Simulation summary

Ca2ZnAsP [Cmc21] was studied in r2SCAN, where its electron effective mass along a equals 0.17 m0, its electron effective mass along [001] equals 0.88 m0 and its m_e* along b equals 1.3 m0.

Within HSE06, NiMnO(BO3) [Pc] is found to have a highest Mn on-site moment magnitude within atom-centered spheres of 3.32 Bohr magnetons, a highest Ni on-site moment magnitude within atom-centered spheres of 1.71 Bohr magnetons and a highest O on-site moment magnitude within atom-centered spheres of 0.10 Bohr magnetons.

Within r²SCAN+rVV10, In5Sb3SnTe [P1, No. 1] is found to have a NN In–Sn separation of 2.77 Å, a NN In–Sb separation of 2.82 Å and a NN In–Te separation of 2.92 Å.

Within r²SCAN+rVV10, cesium titanium selenide (Cs2TiSe3) [C2/m, No. 12] is found to have an electron DOS effective mass of 8.3 m0, a conduction-band effective DOS at 300 K of 6e+20 per cm³, an energy difference between the first and second conduction bands of 0.73 eV, an effective mass of holes of 5.3 m0, a hole density-of-states effective mass of 7.5 m0 and a hole effective density of states (Nv) at 300 K of 5.1e+20 per cm³.

Within r2SCAN, the Y-Pt-Cu compound Y4Pt3Cu [Pmm2, No. 25] is found to have an elastic modulus c11 of 123 GPa, an elastic modulus c12 of 85.2 GPa, an elastic modulus c13 of 68.8 GPa, an elastic modulus c22 of 136 GPa, an elastic modulus c23 of 90.2 GPa and an elastic modulus c33 of 148 GPa.

K2PuW3O12 [R-3m] was studied in r2SCAN, where its E_hull equals 83 meV/atom, its atomisation energy per atom equals 5.99 eV per atom, its density ρ equals 6.06 g cm⁻³ and its ΔH_f (incl. SOC) equals -2.496 eV per atom.

Within r²SCAN+U, CsNpPuO6 [C2/m] is found to have a size of the spin moment per neptunium atom with spin-orbit interaction included of 0.92 Bohr magnetons, a size of the spin moment per plutonium atom with spin-orbit interaction included of 2.57 Bohr magnetons and a total spin mag. moment incl. SO coupling of 2.83 μB per formula unit.

Within r²SCAN with spin–orbit coupling, C20H28Cd3N2O20 [P-1] is found to have a bandgap (r2SCAN, SOC included) of 3.26 eV.

CsCeThTe6 [Amm2] was studied in r²SCAN+rVV10, where its local magnetic moment on Ce equals 0.66 Bohr magnetons.

cesium rubidium thallium bromide (CsRb2Tl3Br6) [C2/m, No. 12] was studied in HSE06, where its theoretical E_g equals 3.97 eV.

the Fe-Ir compound Fe7Ir [Im-3m, No. 229] was studied in r2SCAN, where its local magnetic moment on Ir equals 0.73 Bohr magnetons.

the Sc-Zn-Ga compound ScZn2Ga [P4/mmm, No. 123] was studied in r2SCAN, where its Ga 4p PDOS per atom integrated over occupied states equals 3.0 and its occupied Ga 4p band center relative to the Fermi level equals -2.73 eV.

Within r2SCAN, iron cobalt germanide (Fe5Co6Ge) [Immm, No. 71] is found to have a NN Fe–Co separation of 2.44 Å and a NN Co–Ge separation of 2.48 Å.

Within r2SCAN, the Cs-Mg-Sn compound Cs2Mg5Sn3 [I4/mmm, No. 139] is found to have a NN Mg–Sn separation of 2.89 Å, a smallest magnesium–magnesium separation d_min of 3.11 Å and a NN Cs–Sn separation of 3.96 Å.

Within r2SCAN, niobium manganese boride (NbMnB4) [P6/mmm, No. 191] is found to have a net spin moment of 0.47 μB/atom.

Within r2SCAN, the La-Cu-Ga compound La5CuGa4 [P4/mmm, No. 123] is found to have a reflection dip wavelength λ_dip of 610 nm and a reflectance at the dip of 61 %.